Ti2Nb3B2 (space group Pmmn), spin-orbit: if heavy
functional: DFT-r2SCAN
r2SCAN logarithmically averaged phonon energy ħω_log, with the spin-orbit coupling correction if any: 17.0 meV
clean-limit London penetration depth: 55 nm
clean-limit coherence length (r2SCAN, with any SOC correction): 37 nm
spread of the SC gap Δ(k) over the FS (r2SCAN, incl. any SOC correction): 64 %
λ⟨ω²⟩ (r2SCAN, with any SOC correction): 444 meV²

Nb₂B₂C (space group R3̄m), spin-orbit: if heavy
functional: DFT-r2SCAN
r2SCAN logarithmically averaged phonon energy ħω_log, with the spin-orbit coupling correction if any: 29.2 meV
r2SCAN London penetration depth λL in the clean limit, including any SOC correction: 43 nm
clean-limit coherence length (r2SCAN, with any SOC correction): 41 nm
spread of the SC gap Δ(k) over the FS (r2SCAN, incl. any SOC correction): 37 %
λ⟨ω²⟩ (r2SCAN, with any SOC correction): 1358 meV²